RPBE on rescaled r2SCAN geometries run on Mo (Im-3m), cleavage through a sheet of S on Mo sites in the (100) plane, 2.52 S per nm² or 1 per 4 primitive cells of the plane, neutral cell, cut between atomic planes 1.58 Å apart (remark: the same calculation in r2SCAN missed its lab check; may be of another magnetic state) finished: relaxed ΔW_sep per S atom (bulk-to-surface E_seg, negative if embrittling) = -2.76 eV, change in relaxed work of separation ΔW_sep/W_sep,0 relative to the pure crystal = -18.4 %